Calculated properties

## BaMg2NiZn (P4/mmm, #123)
r2SCAN meta-GGA results
unscreened plasma frequency: 3.23 eV
root-mean-square Fermi velocity: 4.44 ×10⁵ m/s
resistivity–mean free path product (ρλ): 22.9 ×10⁻¹⁶ Ω m²
lowest plasma frequency ωp: 3.01 eV
maximum Drude plasma frequency: 3.64 eV
resistivity–mean free path product along the best axis: 18.7 ×10⁻¹⁶ Ω m²